DFT results

Compound & Symmetry & Theory & Remark & Maximum local spin moment [μ_B] \\
\hline
monoclinic LuNi2O4 & C2/m & DFT-r2SCAN & - & 1.580 \\
orthorhombic Cs2MnS2 & Ibam & DFT-PBEsol & not the ground state & 4.187 \\